First-principles data

| Compound | Case | Method | Remark | Nuclear quadrupole coupling constant C_Q of ¹⁷O [MHz] |
|---|---|---|---|---|
| amorphous oxide of In and Ga in the atomic ratio 1:5 | O atom (bonded to 2 Ga; 3.24 Å from the defect) at an O vacancy holding one H (charge -1; as H on metal; the missing O was bonded to 1 In and 2 Ga; nearest metals Ga at 1.3 Å, Ga at 1.8 Å, In at 2.4 Å, Ga at 3.1 Å and Ga at 3.6 Å) | HSE06 on r²SCAN geometries | such values missed their lab check; a learned potential made the glass; the structure isn't a minimum in HSE06; it may ionize in a larger cell; metals trap two of the electrons, and in HSE06 such forms are almost never as stable as charge +1 | -5.67 |
| amorphous indium gallium zinc oxide with an atomic ratio of In:Ga:Zn = 3:2:1 | O atom (bonded to 3 In and 1 Ga; 2.99 Å from the defect) (the higher in coupling of 2 such) at an O vacancy (charge 0; the missing O was bonded to 3 In and 1 Ga; nearest metals In at 1.9 Å, In at 2.1 Å, In at 2.4 Å, Ga at 2.4 Å and Ga at 3.7 Å) | HSE06 on r²SCAN geometries | such values missed their lab check; a learned potential made the glass; it may ionize in a larger cell | 2.76 |